Computed values

With r2SCAN on HSE06 geometries, we obtain for a complex of a Mg substitutional on Hf and a Nb substitutional on Hf in monoclinic hafnium oxide (P2₁/c) (charge -2, spin 1/2, about C1 symmetry, nucleus: O with 3 Hf at 2.15 to 2.25 Å and 1 Nb at 2.18 Å, 2.18 Å from the atom with the most spin) an eQV_zz/h at the ¹⁷O nucleus of -1.01 MHz and a Voronoi atomic spin population ρ of 0.036 electrons. Calculations on a Ru substitutional on Al in α-alumina (R3̄c) (charge +1, spin 1, about C1 symmetry, nucleus: O with 3 Al at 1.85 to 2.00 Å and 1 Ru at 1.96 Å, 1.96 Å from the atom with the most spin) with r2SCAN on HSE06 geometries yield an eQV_zz/h at the ¹⁷O nucleus of -3.58 MHz and a Voronoi atomic spin population ρ of 0.072 electrons. With HSE06 hybrid DFT, we obtain for F on O's site next to N on O's site in monoclinic ZrO2 (P21/c) (charge +1, spin 1/2, on the O site with 3 Zr at a mean 2.09 Å and the O site with 3 Zr at a mean 2.09 Å, about C1 symmetry, nucleus: O with 3 Zr at 2.06 to 2.15 Å, 2.87 Å from the atom with the most spin) (remark: this charge is never the stable one; the sign means little, as η is near 1) an eQV_zz/h at the ¹⁷O nucleus of -0.50 MHz and an EFG asymmetry parameter η of 0.95. With r2SCAN on HSE06 geometries, we obtain for a complex of a F substitutional on O and a Zr substitutional on Y in bixbyite yttrium oxide (charge +1, spin 1/2, on the Y site with 6 O at a mean 2.28 Å, about C1 symmetry, nucleus: O with 4 Y at 2.24 to 2.31 Å, 4.19 Å from the atom with the most spin) an eQV_zz/h at the ¹⁷O nucleus of -0.86 MHz and a Voronoi atomic spin population ρ of 0.046 electrons. With r2SCAN on HSE06 geometries, we obtain for a Sr substitutional on Ga in monoclinic gallium oxide (charge 0, spin 1/2, on the Ga site with 6 O at a mean 2.00 Å, about C1 symmetry, nucleus: O with 2 Ga at 1.90 to 2.09 Å and 1 Sr at 2.39 Å, with the most spin) (remark: a lower, rearranged state exists) an eQV_zz/h at the ¹⁷O nucleus of -8.76 MHz and a Voronoi atomic spin population ρ of 0.585 electrons. Calculations on a complex of an Al substitutional on Mg and a B substitutional on Mg in MgO (magnesium oxide) (charge +1, spin 1/2, about Cs symmetry, nucleus: O with 1 Al at 1.91 Å and 4 Mg at 1.99 to 2.17 Å, 2.76 Å from the atom with the most spin, mean of 2 alike) with PBEsol on HSE06 geometries (remark: the sign means little, as η is near 1) yield an eQV_zz/h at the ¹⁷O nucleus of -2.32 MHz. Calculations on Co on Hf's site in HfZrO4 (Pc) (polar orthorhombic phase, Hf and Zr in alternate (001) planes, charge -2, spin 3/2, about C1 symmetry, nucleus: O with 2 Zr at 1.98 to 2.08 Å and 1 Co at 2.13 Å, 2.13 Å from the atom with the most spin, mean of 2 alike) with r2SCAN on HSE06 geometries yield an eQV_zz/h at the ¹⁷O nucleus of 1.32 MHz and a Voronoi atomic spin population ρ of 0.041 electrons.